Calculated properties

InSb-IV (Cmcm), In-site Zr (site 2 of 2), substitution level 1/12 | PET-OMat-S (machine-learned potential) | energy of substitution: -0.66 eV
Heusler TiCo2Al (Fm-3m), Re substituting for Al, 1 in 8 | PET-OMat-S (machine-learned potential) | energy of substitution: 2.41 eV
CaFe4Sb12 (Im-3), Sb-site Cd, substitution level 1/24 | PET-OMat-S (machine-learned potential) | energy of substitution: 1.33 eV
TaWV2S8 (Pmm2), Sb substituting for V (site 1 of 2), 1 in 4 | rVV10 | energy of substitution: 4.26 eV
Cu2CdSiS4 (Pmn2_1), Si-site Ge, substitution level 1/4 | SG4 | energy of substitution: 0.90 eV
NbGe2 (P3_212), Nb-site Mn, substitution level 1/9 | SevenNet-0 (machine-learned potential) | energy of substitution: 1.18 eV
HfPtSi (Pnma), Ir substituting for Pt, 1 in 8 | SG4 (remark: doubtful: it includes the strain energy of another functional's geometry) | energy of substitution: 0.11 eV
Ga2NP (R3m), Ga-site In (next to 4 N), substitution level 1/16 | BEEF-vdW | energy of substitution: 0.42 eV
Sr2Au4AlSn3 (P-4m2), Sr-site La, substitution level 1/6 | DFT-PBEsol | energy of substitution: -0.47 eV
Pt4In (C2/c), Cd substituting for In, 1 in 6 | DFT-HSE06 | energy of substitution: 0.84 eV
CsNaTiO3 (Cmcm), O-site S (6-fold site), substitution level 1/18 | MACE-MPA-0 (machine-learned potential) | energy of substitution: 2.88 eV
Y5Ir2 (P-1), Cu substituting for Ir, 1 in 8 | DFT-PBEsol | energy of substitution: 1.78 eV
L12 TiPd3 (Pm-3m), Ti-site Ta, substitution level 1/8 | DFT-r2SCAN | energy of substitution: 1.20 eV
BaCo2P4 (I4/mmm), Fe substituting for Co, 1 in 8 | OFR2 (remark: doubtful: it includes the strain energy of another functional's geometry) | energy of substitution: 0.21 eV
Y3Sb2Se (P-3m1), Se-site P, substitution level 1/4 | DFT-HSE06 | energy of substitution: 0.17 eV
Hf8CN4 (R-3m), Zr substituting for Hf (3-fold site), 1 in 32 | SevenNet-l3i5 (machine-learned potential) | energy of substitution: 0.00 eV
cubic antiperovskite Ca3GeO, Ge-site As, substitution level 1/8 | mBEEF (remark: doubtful: it includes the strain energy of another functional's geometry) | energy of substitution: -0.69 eV
ZrMo2O8 (C2/m), Zr-site Ta, substitution level 1/4 | MS1 (remark: doubtful: it includes the strain energy of another functional's geometry) | energy of substitution: 2.58 eV
L10 VIr (P4/mmm), vanadium-site Mg, substitution level 1/16 | r2SCAN+D3(BJ)-ATM | energy of substitution: 0.69 eV
Ti3Rh2Pt2 (C2/m), Pt-site Al, substitution level 1/8 | DFT-r2SCAN | energy of substitution: 0.52 eV
orthorhombic SiSe2, Si-site Pt, substitution level 1/12 | rev-vdW-DF2 (remark: doubtful: it includes the strain energy of another functional's geometry) | energy of substitution: 2.09 eV
sudovikovite (PtSe2), Pt-site Na, substitution level 1/18 | DFT (LDA) (remark: doubtful: it includes the strain energy of another functional's geometry) | energy of substitution: -0.10 eV
ordered In0.25Ga0.25Al0.5P (Pmm2), Ga-site Ru, substitution level 1/4 | PET-OMat-S (machine-learned potential) | energy of substitution: 2.08 eV
La4Pt3Ag (Pmm2), Ag-site Pb, substitution level 1/4 | DFT-r2SCAN | energy of substitution: -0.61 eV
Sc2C (P-3m1), Cd substituting for Sc, 1 in 18 | DFT-PBEsol | energy of substitution: 1.32 eV
fergusonite YNbO4, O-site H (4-fold site), substitution level 1/16 | DFT-HSE06 | energy of substitution: 5.26 eV
MgWRh6 (P4/mmm), W-site vanadium, substitution level 1/4 | PET-OMat-S (machine-learned potential) | energy of substitution: -0.15 eV
antiferrodistortive SrTiO3, Ti-site Zn, substitution level 1/8 | DFT-r2SCAN | energy of substitution: 9.24 eV
Zr5Te4 (I4/m), Te-site N, substitution level 1/12 | vdW-DF-C09 (remark: doubtful: it includes the strain energy of another functional's geometry) | energy of substitution: 0.06 eV
Zr5Si3 (Fmmm), Ge substituting for Si (9-fold site), 1 in 12 | DFT-r2SCAN | energy of substitution: 0.19 eV
Ni7Sn (Fm-3m), Ni-site Co (next to 12 Ni), substitution level 1/28 | DFT-r2SCAN (remark: doubtful) | energy of substitution: -0.07 eV
Fe3Co4Al (P4/mmm), Co-site Ru, substitution level 1/16 | PET-OMat-S (machine-learned potential) | energy of substitution: 0.50 eV